First-principles data

DFT-r2SCAN predicts that Cd2ZnSnF8 [Cmmm] has an atomic volume of 15 Å^3/atom. r2SCAN+rVV10 predicts that RbPuSeS [R3m, no. 160] has an EFG V_zz (S) of -0.59 ×10²¹ V/m², a quadrupole asymmetry parameter for sulfur of 0.23, an unsigned quadrupole coupling constant (QCC) of S of 0.988 MHz and a frequency of the uppermost S NQR line of 0.498 MHz. DFT-r2SCAN predicts that Tb2NiAs2 [P63/mmc, no. 194] has an optical absorption per unit volume of a small spherical particle in water between 400 and 700 nm of 14 μm²/μm³ and an optical absorption per unit volume of a small spherical particle in water between 700 and 1350 nm of 5.4 μm²/μm³. r2SCAN+rVV10 predicts that Bi2AlTe2BrCl4 [C2/c] has a modulus of elasticity in shear of 11.9 GPa, a modulus of elasticity in tension of 30.2 GPa, a ν of 0.27, a density of 5.13 g cm⁻³, an inverse volume compressibility of 21.8 GPa and an A_U of 1.4.